formula & space group & case & theory & remark & result \\
\hline
OH-terminated α-cristobalite SiO$_2$(101) with 4.9 OH nm⁻² as single silanols & - & reaction O-H* + SiH3Cl → O-SiH3* + HCl (first ligand exchange), 1.63 nm² cell & HSE06-D3(BJ)//r²SCAN+rVV10 & not checked against measurements & reactant E$_{ad}$ (negative for exothermic adsorption) -0.45 eV; reaction energy after byproduct desorption, relative to the separated reactants -0.08 eV; ΔE$_{rxn}$ (separated reactants → separated products, best site found) -0.18 eV; reaction energy ΔE from non-interacting reactants to adsorbed products, desorption not included -0.38 eV; ΔE$_{des}$ (gaseous product) 0.31 eV \\
ordered Hf$_{0.5}$Zr$_{0.5}$O$_2$ & Pc, no. 7 & Al-for-Zr substitution neighboring a Ti-for-Hf substitution, an ordered alloy, in its lowest form at each charge & DD-r²SCAN & not checked against measurements & relaxation volume of the defect with charge -2, electron chemical potential at the VBM -1.0 Å3; ΔV$_{rel}$ (q = -2, E$_F$ = E$_C$) -5.3 Å3 \\
m-HfO$_2$(-111) chlorinated to 9.2 Cl per nm² & - & reaction Hf* + 4 Cl* + H2O(g) → Hf vacancy + HfCl3(OH)(g) + HCl(g) at a top Hf atom (originally bonded to 4 O and 3 Cl), 1.31 nm² cell & HSE06-D3(BJ)//r²SCAN+rVV10 & r2SCAN+rVV10 missed its lab check on which materials etch; includes the strain of a crowded layer; may include a rearrangement of the surface & overall reaction energy, normalised to the number of atoms removed 2.14 eV \\
(100) surface of silicon, initially bare with p(2×2) buckled dimers, after addition of 13.5 fluorine atoms per square nanometer & - & one impact of a neutral 50 eV Ar atom, incident at 55° from the normal, on a line that passes 1.98 Å from F 1.0 Å above the top and 0.81 Å from F 0.9 Å above the top, slab at 0 K & r²SCAN & not checked against measurements; the slab is thin for this impact; one trajectory, not a mean & E(relaxed slab) + E(departed species at rest) − E(initial slab) − E(free projectile) 7.74 eV \\
aluminum antimonide & F-43m, no. 216 & Se-for-Sb substitution, with the pure elements as reservoirs & rev-vdW-DF2 with HSE06 band edges & not checked against measurements & defect formation enthalpy with the Fermi energy at midgap -0.49 eV; favored charge state for the Fermi level at the gap center 1 e \\
W(110) without adsorbates & - & one impact of a neutral 25 eV Kr atom, incident along the normal, on a line that passes 0.87 Å from W at the top and 0.84 Å from W 2.1 Å below the top, slab at 0 K, depths below the host's highest atom, negative above it & r²SCAN molecular dynamics & one trajectory, not a mean & potential energy gain after 53.3 fs 8.15 eV; potential energy gain after 70.4 fs 10.73 eV; potential energy gain after 101.2 fs 9.16 eV; potential energy gain after 115.5 fs 10.27 eV; potential energy gain after 129.7 fs 10.05 eV; potential energy gain after 158.1 fs 10.98 eV \\
wurtzite gallium nitride & P6$_3$mc, no. 186 & Al-for-Ga substitution neighboring a Sc-for-Ga substitution, charge 0, atom: Sc with 4 N at 2.06 to 2.07 Å, part of the defect & r²SCAN & - & Sc Bader charge q (ground state) 1.87 e \\
boron phosphide & F-43m, no. 216 & in tension along [110], other stresses relaxed & r²SCAN & past the first instability in r2SCAN & interatomic distance of the most elongated B-P neighbor pair at 22.5% strain in tension 2.220 angstrom; interatomic distance of the most elongated B-P neighbor pair at 25% strain in tension 2.250 angstrom; interatomic distance of the most elongated B-P neighbor pair at 27.5% strain in tension 2.280 angstrom; interatomic distance of the most elongated B-P neighbor pair at 30% strain in tension 2.309 angstrom; interatomic distance of the most elongated B-P neighbor pair at 32.5% strain in tension 2.339 angstrom \\
SiO$_2$/Si(001) stack under +1.5% biaxial strain (tensile) & - & O atom (bonded to 2 Si at 1.63 to 1.70 Å with an angle of 148°; 2.2 Å from the defect's centre; 1.8 Å into the Si from the interface) at a Si vacancy (charge 0; 2.1 Å into the Si from the interface) in a stack & HSE06 ΔSCF & atoms' shifts narrowly missed their lab check; one small model of the interface; atoms move off their sites & ΔE$_B$(O 1s) relative to the same atom in the defect-free system -0.54 eV \\
a-LaAlO$_3$ & - & reaction La-O + H2 → La-H + H-O of one molecule with one La-O bond, at one 2.79 Å bond picked for a low transition state, with the attacked La bonded to 6 O, and the leaving O to 4 La at angles of 87°, 127° and 130° to the bond & r²SCAN on r²SCAN+rVV10 geometries & not checked against measurements; a learned potential made the glass; the search is unsure in glasses with a metal & energy of the unreacted molecule adjacent to the bond vs. the isolated molecule and guest-free glass 0.10 eV \\
amorphous indium zinc oxide with an atomic In:Zn ratio of 2:1 & - & O atom (bonded to 2 In and 2 Zn; 2.52 Å from the defect) at interstitial H (charge -1; as H on metal; nearest metals In at 1.8 Å, In at 2.1 Å, In at 2.4 Å, Zn at 3.0 Å and Zn at 3.1 Å) & r²SCAN & not checked against measurements; a learned potential made the glass; usually not the lowest form at this charge; without the cell's charged background, about 0.2 eV higher per unit of positive charge; with the core hole its sign may differ & O 1s XPS binding energy shift (initial-state approximation) referenced to the mean of all O sites in the defect-free film -0.13 eV; initial-state O 1s core-level binding energy shift relative to the same atom in the defect-free structure -0.19 eV \\
ZrO$_2$ in the tetragonal P42/nmc structure with La replacing 3.12% of the cations and H replacing 1.56% of the anions & - & stress-free, one quasi-random Zr31LaO63H cell & HSE & not checked against measurements & ε$_∞$ (mean) 4.73 \\
fragmentation of surface-bound SiIOCH(CH$_3$)$_2$ into surface-bound CH$_3$CH(CH$_3$)O and SiI on the Si-terminated (021) plane of C49-type TiSi$_2$ (a shortest, b longest) & - & - & rev-vdW-DF2 & not checked against measurements & ΔE$_r$ (each adsorbed species calculated separately) -0.72 eV \\
amorphous In-Ga-Zn oxide (In:Ga:Zn = 2:1:3) & - & In atom (bonded to 5 O; 3.20 Å from the defect) at an O vacancy holding two H (charge 0; as two H on metals; the missing O was bonded to 1 Ga and 3 Zn; nearest metals Zn at 1.9 Å, Zn at 2.0 Å, Zn at 2.5 Å, Ga at 3.2 Å and Zn at 3.3 Å) & r²SCAN & not checked against measurements; a learned potential made the glass; with the core hole its sign may differ & In 1s XPS binding energy shift (initial-state approximation) referenced to the mean of all In sites in the defect-free film -0.25 eV; initial-state In 1s core-level binding energy shift relative to the same atom in the defect-free structure -0.51 eV \\
dinickel silicide & Pnma, no. 62 & Cl interstitial defect, most stable site, Cl next to 4 Ni and 2 Si, Cl taken from Cl2 gas & RPBE on rescaled r²SCAN geometries & not checked against measurements; the small cell strains the interstitial, raising its energy & dissolution energy neglecting zero-point vibrations 5.80 eV; solution energy E$_{sol}$ with r²SCAN ZPE 5.83 eV \\
CH$_4$ on Al/Co-terminated CoAl(110) in the presence of preadsorbed CH$_3$ (7.7 × 10¹⁴ cm⁻²) & - & 0.91 nm² cell & RPBE//rev-vdW-DF2 & the same calculation in rev-vdW-DF2 missed its lab check on clean surfaces & adsorption energy E$_{ads}$ (negative = bound) 0.07 eV; adsorption energy relative to that on the clean surface (positive = destabilized) 0.02 eV \\